## α-GaN, In–vacancy defect pair (In$_{Ga}$–v$_{N}$), charge +2, spin 1/2, about Cs symmetry, nucleus: Ga with 4 N at 1.92 to 1.99 Å, 6.33 Å from the atom with the most spin, mean of 2 alike
HSE06 results
remark: rough, as it's sensitive to the k-mesh; the isotropic part lacks core polarization
⁶⁹Ga A-tensor eigenvalue of least magnitude: 13.7 MHz
intermediate-magnitude principal value of the ⁶⁹Ga hyperfine tensor: 14.0 MHz
principal value of A(⁶⁹Ga) with the greatest magnitude: 16.7 MHz

## monoclinic ZrO$_{2}$ (No. 14), Ga–Ge defect pair (Ga$_{Zr}$–Ge$_{Zr}$), charge 0, spin 1/2, about C1 symmetry, nucleus: Ga with 4 O at 1.89 to 1.94 Å, part of the defect, 2.46 Å from the atom with the most spin
HSE06 results
remark: a lower, rearranged state exists; the isotropic part lacks core polarization
⁶⁹Ga A-tensor eigenvalue of least magnitude: -65.7 MHz
intermediate-magnitude principal value of the ⁶⁹Ga hyperfine tensor: -67.3 MHz
principal value of A(⁶⁹Ga) with the greatest magnitude: -72.0 MHz

## zinc-blende GaP (F-43m), Cu on Ga's site, charge 0, spin 1, about C3v symmetry, nucleus: Ga with 4 P at 2.34 to 2.37 Å, 3.9 Å from the atom with the most spin, mean of 3 alike
HSE06 results
remark: sensitive to the k-mesh; rough, as it's sensitive to the k-mesh; the isotropic part lacks core polarization
⁶⁹Ga A-tensor eigenvalue of least magnitude: -19.0 MHz
intermediate-magnitude principal value of the ⁶⁹Ga hyperfine tensor: -19.1 MHz
principal value of A(⁶⁹Ga) with the greatest magnitude: -20.4 MHz

## MgO (Fm-3m), Ga on Mg's site next to Ga on Mg's site, charge +1, spin 1/2, about C2v symmetry, nucleus: Ga with 6 O at 2.07 to 2.27 Å, part of the defect and with the most spin
HSE06 results
remark: this charge is never the stable one; the isotropic part lacks core polarization
⁶⁹Ga A-tensor eigenvalue of least magnitude: 7691 MHz
intermediate-magnitude principal value of the ⁶⁹Ga hyperfine tensor: 7693 MHz
principal value of A(⁶⁹Ga) with the greatest magnitude: 7710 MHz

## beta-Ga$_{2}$O$_{3}$, Li–Ti defect pair (Li$_{Ga}$–Ti$_{Ga}$), charge 0, spin 1/2, on the Ga site with 4 O at a mean 1.84 Å and the Ga site with 6 O at a mean 2.00 Å, about C1 symmetry, nucleus: Ga with 6 O at 1.92 to 2.08 Å, 2.01 Å from the atom with the most spin
HSE06 results
remark: the isotropic part lacks core polarization
⁶⁹Ga A-tensor eigenvalue of least magnitude: -56.1 MHz
intermediate-magnitude principal value of the ⁶⁹Ga hyperfine tensor: -56.8 MHz
principal value of A(⁶⁹Ga) with the greatest magnitude: -57.7 MHz

## zinc-blende GaAs (No. 216), Zr substitutional on Ga (Zr$_{Ga}$), charge 0, spin 1/2, about D2 symmetry, nucleus: Ga with 4 As at 2.44 to 2.46 Å, 4.05 Å from the atom with the most spin, mean of 4 alike
HSE06 results
remark: the isotropic part lacks core polarization
⁶⁹Ga A-tensor eigenvalue of least magnitude: 106 MHz
intermediate-magnitude principal value of the ⁶⁹Ga hyperfine tensor: 107 MHz
principal value of A(⁶⁹Ga) with the greatest magnitude: 114 MHz

## ZnGaInO$_{4}$ (No. 10), Li–Mg defect pair (Li$_{Zn}$–Mg$_{Zn}$), Ga and Zn ordered in rows, charge 0, spin 1/2, about C1 symmetry, nucleus: Ga with 5 O at 1.87 to 2.11 Å, 1.91 Å from the atom with the most spin
HSE06 results
remark: the isotropic part lacks core polarization
⁶⁹Ga A-tensor eigenvalue of least magnitude: -80.1 MHz
intermediate-magnitude principal value of the ⁶⁹Ga hyperfine tensor: -81.7 MHz
principal value of A(⁶⁹Ga) with the greatest magnitude: -84.3 MHz

## rutile TiO$_{2}$, Ga–vacancy defect pair (Ga$_{Ti}$–v$_{O}$), charge +2, spin 1/2, about C1 symmetry, nucleus: Ga with 5 O at 1.84 to 2.02 Å, part of the defect, 2.02 Å from the atom with the most spin
HSE06 results
remark: the isotropic part lacks core polarization
⁶⁹Ga A-tensor eigenvalue of least magnitude: -56.9 MHz
intermediate-magnitude principal value of the ⁶⁹Ga hyperfine tensor: -58.8 MHz
principal value of A(⁶⁹Ga) with the greatest magnitude: -63.1 MHz